First-principles data

r²SCAN predicts that the (10-16) twin boundary in WC-type TaN (remark: not checked against measurements) has a separation energy per unit area with respect to the crystal's relaxed free surfaces of 5.06 J/m2 and a work of separation of the perfect crystal along the grain boundary planes of 7.73 J/m2.

B2GP-PLYP-D3(BJ)//ωB97X-D3(BJ) predicts that the gas-phase ion-pair formation e⁻ + GaH3 → GaH2⁺ + H⁻ + e⁻ (remark: not checked against measurements) has a thermodynamic energy threshold E$_{thr}$ at 0 K of 9.80 eV.

HSE06-D3//r²SCAN+rVV10 gives adsorbed TiF$_{4}$ on a bare α-Al$_{2}$O$_{3}$ (0001) surface (0.73 intact molecules per nm²) (remark: not checked against measurements; partly dissociated, with a bond stretched by over 18%) a ΔE$_{ads}$ (negative means binding) of -4.37 eV.

optB88-vdW//rev-vdW-DF2 predicts that the elementary step Al(acac)(CH$_{3}$CH(CH$_{2}$)CH$_{3}$)2* → Al(CH$_{3}$CH(CH$_{2}$)CH$_{3}$)2* + acac* over RhAl(110) with mixed Al/Rh termination (acac: acetylacetonate) (remark: the same calculation in rev-vdW-DF2 missed its lab check; the barrier may be too low, as DFT didn't follow the whole path; DFT didn't follow the whole path) has an E$_{a}$ from the adsorbed reactant of 0.96 eV and a transition-state energy referenced to the vapor-phase reactant of -0.89 eV.

r²SCAN+rVV10 gives one Ar atom in amorphous phosphosilicate with a 1:8 phosphorus-to-silicon atom ratio (represented by Si$_{32}$P$_{4}$O$_{74}$) (at one cell's limiting aperture, a ring window of 9 Si, 1 P and 10 O atoms, centered 2.23 Å from the closest atom of the undeformed glass, nearest contact Ar–O 2.70 Å) (remark: the glass is a bond-switching model) a hop length of 6.4 Å, a maximum net displacement of a glass atom in the jump over the barrier of 0.2 Å, an energy barrier for that single jump from its higher-energy side at coarser settings of 0.96 eV and a single-jump E$_{a}$ from the more stable side (coarser settings) of 1.15 eV.

r²SCAN+rVV10 gives a short-circuited Ag(111)/HfO$_{2}$(001)/Ag(111) capacitor with a polar Pca2_1 film (8 cation planes thick, fcc Ag strained to fit the film, abrupt single-domain model, polarization counted from cubic fluorite, planes counted from the interface that the polarization points away from) (remark: not checked against measurements) a mean Bader charge per cation in cation plane 1 of 2.59 e, a mean Bader charge per cation in cation plane 2 of 2.66 e, a mean Bader charge per cation in cation plane 3 of 2.66 e, a mean Bader charge per cation in cation plane 4 of 2.66 e, a mean Bader charge per cation in cation plane 5 of 2.66 e and a mean Bader charge per cation in cation plane 6 of 2.66 e.

scalar-relativistic Hartree-Fock gives an isolated pair of neutral La and Tl atoms (lowest electronic state found, relative to the separate atoms) (remark: not checked against measurements; lacks spin-orbit coupling, which matters here) an energy relative to the separated atoms at R = 1.2 Å of 163.6 eV, an energy relative to the separated atoms at R = 1.3 Å of 111.1 eV, an energy relative to the separated atoms at R = 1.4 Å of 77.07 eV, an energy relative to the separated atoms at R = 1.5 Å of 54.25 eV, an energy relative to the separated atoms at R = 1.6 Å of 38.57 eV and an energy relative to the separated atoms at R = 1.8 Å of 19.82 eV.

HSE06-D3(BJ)//r²SCAN+rVV10 predicts that the reaction SiH2Cl2 → SiH2Cl* + Cl* on adsorbate-free Si$_{0.5}$Ge$_{0.5}$(100) with p(2×2) dimer buckling (surface cell area 1.22 nm²) (remark: r2SCAN+rVV10 missed its lab check on barriers; a lower path may exist; a lower, reacted state exists; one random arrangement of the alloy) has an E$_{a}$ from the adsorbed state of 0.14 eV.

PBE0-D3(BJ) on r²SCAN+rVV10 geometries predicts that one HF molecule in low-density non-crystalline SiO$_{2}$ (most stable site in a single supercell, center 2.7 Å from the nearest unperturbed host atom, shortest guest–host distance d(H–O) = 1.76 Å) (remark: not checked against measurements; the glass is a bond-switching model) has a solution energy E$_{sol}$ (gas-phase reference, negative = bound) of -0.38 eV.

HSE06 on r²SCAN geometries predicts that an O atom (bonded to 4 In; 2.71 Å from the defect) at an O vacancy holding one H (charge +1; as H on metal; the missing O was bonded to 4 In; nearest metals In at 2.1 Å, In at 2.2 Å, In at 2.6 Å, In at 3.0 Å and In at 3.5 Å) in amorphous In-Zn-O with In:Zn = 2:1 (remark: such values missed their lab check; a learned potential made the glass) has a ¹⁷O quadrupole coupling C_Q (eQV_zz/h) of -2.29 MHz.

ωB97M-V/SMD//B3LYP-D4 with no outer waters gives aqueous [LaF4(H2O)3]⁻ (distorted pentagonal bipyramidal, singlet) a HOMO level of -11.437 eV, a lowest virtual orbital energy ε$_{L}$ (possibly a diffuse state) of 0.513 eV, an implicit-solvent free energy of solvation of -324.0 kJ/mol and a dipole moment μ about the centre of mass of 4.35 D.

r²SCAN+rVV10 predicts that ZrO$_{2}$, tetragonal, S.G. P42/nmc (coherent with the (111) plane of the polar phase at 0% biaxial strain, in its own most stable orientation) (remark: this method missed its lab check) has a total energy relative to the ferroelectric orthorhombic (Pca2_1) film of 27.8 meV per formula unit.

harmonic transition-state theory on r²SCAN+rVV10//rev-vdW-DF2 predicts that the elementary step AlH(CH$_{3}$)$_{2}$Cl* → AlH(CH$_{3}$)Cl* + CH$_{3}$* on Al$_{3}$Sc(111) with mixed Al/Sc termination (remark: the same calculation in rev-vdW-DF2 missed its lab check on barriers) has a log10 of the forward rate constant in s⁻¹ at 200 °C of 2.1, a log10 of the forward rate constant in s⁻¹ at 300 °C of 3.9, a log10 of the forward rate constant in s⁻¹ at 400 °C of 5.1 and a log10 of the reverse rate constant in s⁻¹ at 300 °C, per site at unit coverages of 4.1.

ωB97M-V//ωB97X-D3(BJ) predicts that the gas-phase dissociation Ir(NMe2)3⁻ → Ir(NMe2)2 + NMe2⁻ (remark: not checked against measurements) has a 0 K dissociation energy of 2.48 eV.

rev-vdW-DF2 predicts that CH$_{3}$C(CH$_{3}$)NC(CH$_{3}$)N on Al/Ni-terminated NiAl(110) has a Bader net charge Q$_{ads}$ of -1.24 e, a Δφ on adsorption at 0.94 nm² per adsorbate of -1.47 eV and a highest harmonic vibrational frequency of the adsorbate of 3051 cm⁻¹.

HSE06 on r²SCAN geometries gives an In atom (bonded to 5 O; 2.63 Å from the defect) at interstitial H (charge +1; as a hydroxyl; nearest metals Zn at 2.5 Å, In at 2.6 Å, Ga at 2.6 Å, In at 2.7 Å and In at 3.0 Å) in amorphous InGaZnO_x (In/Ga/Zn molar ratio 4/1/1) (remark: such values missed their lab check, which had only other elements; a learned potential made the glass) an indium-115 quadrupolar coupling C_Q of 204 MHz.